Relaxed structures from a DFT study of these cases:
- a (001) superlattice of perovskite SrTiO3 and SrHfO3; 1 and 3 cation planes in turn, stress-free
- perovskite SrHfO3; stress-free

They can include metastable forms, forms that only their symmetry keeps from distorting, and reference structures, such as a clean host or a free molecule. Many lattices were held, and may come from another functional. Learned potentials proposed many of the starting structures, and made any amorphous part.

A crystal, started in the perovskite structure (12 Hf, 48 O, 16 Sr and 4 Ti atoms), loosely relaxed in PBEsol with the lattice free:
80
Lattice="8.0689 -0.0071 0.0003 -0.0071 8.0871 0.011 0.0005 0.022 16.0998" pbc="T T T"
O 2.295 1.818 0.117
O 5.851 1.785 0.115
Sr 3.982 3.974 0.107
O 6.337 6.228 0.127
O 1.782 6.253 0.125
Sr 3.994 8.043 0.07
Sr 8.024 0.05 0.205
Sr 8.032 4.191 0.216
O 0.051 2.079 1.777
O 5.975 3.984 1.837
O 4.082 6.144 1.808
O 2.09 3.996 1.852
Ti 1.896 2.147 1.985
Ti 5.937 2.13 2.013
Ti 5.934 6.178 2.024
Ti 1.889 6.193 2.053
O 4.093 1.977 2.234
O 0.048 5.983 2.242
O 1.935 8.047 2.193
O 6.119 8.026 2.206
Sr 3.984 0.004 3.838
Sr 3.99 4.057 3.817
Sr 8.029 0.145 3.92
O 1.8 2.15 3.913
O 6.349 2.163 3.911
O 5.842 5.795 3.914
O 2.286 5.864 3.917
Sr 8.026 4.139 3.981
O -0.001 6.379 5.629
O 4.04 2.43 5.742
O 5.66 8.078 5.745
O 2.404 8.085 5.794
Hf 2.014 2.02 5.976
Hf 6.053 2.015 5.969
Hf 2.002 6.077 5.971
Hf 6.054 6.07 5.968
O 0.004 1.603 6.173
O 1.643 4.042 6.165
O 6.425 4.035 6.188
O 4.033 5.748 6.278
Sr 4.039 3.908 7.935
Sr 4.031 8.005 7.88
O 2.327 1.799 8.017
O 5.759 1.776 8.012
O 1.722 6.291 8.022
O 6.344 6.298 8.018
Sr 0.007 0.081 8.145
Sr 0.001 4.186 8.089
O 0.006 2.3 9.702
O 5.698 4.045 9.818
O 2.384 4.051 9.826
O 4.036 6.474 9.854
Hf 2.024 2.031 10.066
Hf 6.057 2.024 10.063
Hf 2.018 6.071 10.072
Hf 6.053 6.068 10.069
O 0.001 5.668 10.287
O 1.66 8.095 10.314
O 6.411 8.089 10.314
O 4.041 1.753 10.424
Sr 4.037 3.97 11.985
O 1.736 2.283 12.115
O 6.349 2.268 12.111
O 2.313 5.839 12.12
O 5.76 5.837 12.118
Sr 4.035 7.96 12.051
Sr 0.004 0.157 12.194
Sr 0.001 4.142 12.268
O 2.393 0.024 13.942
O 5.694 0.015 13.942
O 0 6.389 13.851
O 4.04 2.46 13.976
Hf 6.054 2.048 14.161
Hf 2.017 2.052 14.164
Hf 2.022 6.085 14.166
Hf 6.038 6.077 14.166
O 0.007 1.626 14.349
O 1.639 4.067 14.396
O 6.437 4.06 14.373
O 4.035 5.791 14.506

A crystal, started in the perovskite structure (Hf3Sr4TiO12), relaxed in PBEsol with the lattice free:
{"group": "Pc", "cell": {"a": 16.069, "b": 5.713, "c": 5.727, "beta": 90.12}, "sites": [["Hf", "2a", 0.3682, 0.248, 0.0008], ["Hf", "2a", 0.6227, 0.2484, 0.0054], ["Hf", "2a", 0.8779, 0.2509, 0.9941], ["O", "2a", 0.0057, 0.1991, 0.015], ["O", "2a", 0.1108, 0.4921, 0.7513], ["O", "2a", 0.1352, 0.0095, 0.7512], ["O", "2a", 0.2405, 0.3047, 0.0162], ["O", "2a", 0.3521, 0.047, 0.7035], ["O", "2a", 0.3839, 0.4561, 0.2944], ["O", "2a", 0.4953, 0.1862, 0.9847], ["O", "2a", 0.6068, 0.4574, 0.2951], ["O", "2a", 0.6383, 0.0434, 0.7093], ["O", "2a", 0.7504, 0.3073, 0.0005], ["O", "2a", 0.865, 0.0461, 0.2926], ["O", "2a", 0.8916, 0.4501, 0.6969], ["Sr", "2a", 0.0067, 0.2471, 0.4711], ["Sr", "2a", 0.2393, 0.2509, 0.4726], ["Sr", "2a", 0.4953, 0.2539, 0.5309], ["Sr", "2a", 0.751, 0.2527, 0.4995], ["Ti", "2a", 0.1232, 0.2511, 0.9641]]}

A crystal, started in the perovskite structure (Hf3Sr4TiO12), relaxed in r2SCAN+rVV10 with the lattice free:
{"group": "Pc", "cell": {"a": 16.106, "b": 5.718, "c": 5.725, "beta": 90.12}, "sites": [["Hf", "2a", 0.3683, 0.2482, 0.0006], ["Hf", "2a", 0.6228, 0.2486, 0.0048], ["Hf", "2a", 0.8778, 0.2509, 0.9944], ["O", "2a", 0.0055, 0.2028, 0.0125], ["O", "2a", 0.1118, 0.4922, 0.7512], ["O", "2a", 0.1343, 0.009, 0.7511], ["O", "2a", 0.2406, 0.3006, 0.0138], ["O", "2a", 0.3535, 0.0463, 0.704], ["O", "2a", 0.3827, 0.4565, 0.2939], ["O", "2a", 0.4954, 0.1911, 0.9872], ["O", "2a", 0.6082, 0.4575, 0.2949], ["O", "2a", 0.6372, 0.043, 0.7096], ["O", "2a", 0.7504, 0.3033, 0.0004], ["O", "2a", 0.8658, 0.0453, 0.2917], ["O", "2a", 0.8905, 0.4512, 0.6979], ["Sr", "2a", 0.0066, 0.2473, 0.4739], ["Sr", "2a", 0.2394, 0.2512, 0.4753], ["Sr", "2a", 0.4954, 0.2531, 0.5274], ["Sr", "2a", 0.7508, 0.2526, 0.4992], ["Ti", "2a", 0.1231, 0.2509, 0.9654]]}

A crystal, started in the perovskite structure (Hf3Sr4TiO12), relaxed in LDA with the lattice free:
{"group": "Pc", "cell": {"a": 15.948, "b": 5.66, "c": 5.667, "beta": 90.16}, "sites": [["Hf", "2a", 0.3681, 0.2479, 0.0016], ["Hf", "2a", 0.6227, 0.2482, 0.0066], ["Hf", "2a", 0.8781, 0.2509, 0.9935], ["O", "2a", 0.0059, 0.199, 0.0145], ["O", "2a", 0.1109, 0.4929, 0.7485], ["O", "2a", 0.1352, 0.0088, 0.7482], ["O", "2a", 0.2404, 0.3055, 0.0162], ["O", "2a", 0.3516, 0.05, 0.701], ["O", "2a", 0.3841, 0.4537, 0.2975], ["O", "2a", 0.4953, 0.1848, 0.9848], ["O", "2a", 0.6067, 0.4545, 0.2993], ["O", "2a", 0.6383, 0.0469, 0.707], ["O", "2a", 0.7505, 0.3072, 0.0012], ["O", "2a", 0.8655, 0.0492, 0.2951], ["O", "2a", 0.8916, 0.4464, 0.6925], ["Sr", "2a", 0.0073, 0.2466, 0.4709], ["Sr", "2a", 0.2387, 0.2511, 0.4726], ["Sr", "2a", 0.4952, 0.254, 0.5335], ["Sr", "2a", 0.7511, 0.2534, 0.4992], ["Ti", "2a", 0.1232, 0.2511, 0.9653]]}
